Computed values

We ran r²SCAN+SOC on Li₂HfIn₃ (P4/mmm, No. 123) and found that its volume is 19.5 Å³ per atom.
When Ti₃MoGe₂ (P3̄m1, No. 164) is calculated with revTPSS, the density of states within about 0.2 eV of the Fermi level is 0.729 states/eV per atom.